Ca3Ge2P4 (P21/c); HSE06 with spin-orbit coupling where it matters, over all directions; conduction-band effective mass: 0.56 m_0
ScIn2Cl5 (C2/c); r2SCAN+rVV10, without spin-orbit coupling, over all directions; conduction-band effective mass: 2.07 m_0
antifluorite Mg2Ge (Fm-3m); HSE06 with spin-orbit coupling where it matters, over all directions; conduction-band effective mass: 0.26 m_0 [experiment: electron mass 0.18 m_e (density-of-states)]
SSb2Te2 (R-3m); HSE06 with spin-orbit coupling where it matters; conduction-band effective mass: 0.19 m_0
GeIn2S4 (C2/m); HSE06 with spin-orbit coupling where it matters, over all directions; conduction-band effective mass: 0.29 m_0
cubic perovskite strontium metasilicate; r2SCAN, without spin-orbit coupling, over all directions; conduction-band effective mass: 0.34 m_0
orthorhombic MgGeN2 (Pna21); HSE06 with spin-orbit coupling where it matters, over all directions; conduction-band effective mass: 0.27 m_0